First-principles data

Calculations on chalcopyrite CdGeAs$_{2}$ (space group I-42d, no. 122) with r2SCAN yield a lattice constant a of 5.985 Å, a lattice constant c of 11.31 Å, a density of 5.493 g/cm³ and a mean distance to the nearest neighbour of 2.498 Å. When it is measured, a = 5.943, c = 11.217 Å (tetragonal) and the density is 5.6 g/cm³ (chalcopyrite, pycnometric).

Calculations on Mo2ReS8W (space group #25) with rev-vdW-DF2 yield a lattice constant a of 3.155 Å, a lattice constant b of 12.33 Å, a lattice constant c of 5.491 Å, a density of 6.360 g/cm³ and a mean distance to the nearest neighbour of 2.403 Å.

Calculations on HfSn3Se8 (space group P-4m2) with PBE+D3(BJ) yield a lattice constant a of 4.476 Å, a lattice constant c of 15.55 Å, a density of 6.218 g/cm³, a mean distance to the nearest neighbour of 2.638 Å, a shortest distance from Se to its first shell of neighbours of 2.570 Å and a longest distance from Se to its first shell of neighbours of 2.675 Å.

With PBEsol, we obtain for BaPdNiAs$_{2}$ (space group I-4m2, no. 119) (-1% isotropic strain within the (110) plane) a lattice constant a of 4.272 Å, a lattice constant c of 11.12 Å, a density of 7.400 g/cm³, a mean distance to the nearest neighbour of 2.630 Å, a shortest distance from As to its first shell of neighbours of 2.440 Å and a longest distance from As to its first shell of neighbours of 2.440 Å.

With PBEsol, we obtain for Ga$_{2}$Al$_{3}$As$_{3}$Sb$_{2}$ (space group R3m, no. 160) (+1% isotropic strain within the (11-20) plane) a lattice constant a of 4.176 Å, a lattice constant c of 51.44 Å, a density of 4.453 g/cm³, a mean distance to the nearest neighbour of 2.521 Å, a shortest distance from As to its first shell of neighbours of 2.472 Å and a longest distance from As to its first shell of neighbours of 2.535 Å.

Calculations on InAlO$_{3}$ (space group Pm-3m, no. 221) with PBEsol yield a lattice constant a of 3.677 Å, a density of 6.338 g/cm³, a mean distance to the nearest neighbour of 1.991 Å, a shortest distance from O to its first shell of neighbours of 1.839 Å and a longest distance from O to its first shell of neighbours of 1.839 Å.

With r2SCAN, we obtain for La$_{2}$Ag$_{3}$Cu$_{3}$Al$_{4}$ (space group Amm2, no. 38) (-0.8% [010] uniaxial strain) a lattice constant a of 8.673 Å, a lattice constant b of 5.375 Å, a lattice constant c of 9.517 Å, a density of 6.738 g/cm³, a mean distance to the nearest neighbour of 2.701 Å and a shortest distance from Ag to its first shell of neighbours of 2.654 Å.

With PBEsol, we obtain for SrLaGaO$_{4}$ (space group I4mm, no. 107) (+0.5% isotropic strain within the (110) plane) a lattice constant a of 3.843 Å, a lattice constant c of 12.55 Å, a density of 6.455 g/cm³, a mean distance to the nearest neighbour of 2.110 Å, a shortest distance from O to its first shell of neighbours of 1.928 Å and a longest distance from O to its first shell of neighbours of 2.414 Å. Experimentally, unstrained SrLaGaO4 (K2NiF4 type, I4/mmm) has a density of 6.388 g/cm³.